DFT results

Within RPBE, tetragonal YSc₂InN₄ [I4̄m2, tetragonal] is found to have an effective mass of electrons of 0.30 m_0. Within rVV10, a 2D sheet of monoclinic MoSTe [Cm, monoclinic] (layer count 3) is found to have an effective mass of electrons of 0.75 m_0. Al5Ga3PAs7 [Cm] was studied in PBE, where its effective mass of electrons equals 0.08 m_0. Within mBJ, monoclinic MgCdZn₃O₅ [Cm, monoclinic] is found to have an effective mass of electrons of 0.36 m_0. Within r2SCAN+D3(BJ)-ATM, rhombohedral Zr₂IrAuSn₂ [R3m, rhombohedral] is found to have an effective mass of electrons of 0.63 m_0. Within PBE+D3(BJ), a 2D sheet of monoclinic InBr₃ [C2/m, monoclinic] (layer count 2) is found to have an effective mass of electrons of 0.48 m_0. Within PW91, CdI2-type MgI₂ [P3̄m1, trigonal] is found to have an effective mass of electrons of 0.49 m_0. Within PBE+D3(BJ), monoclinic Sn₃S₄Se₂ [Cm, monoclinic] (remark: doubtful) is found to have an effective mass of electrons of 0.34 m_0.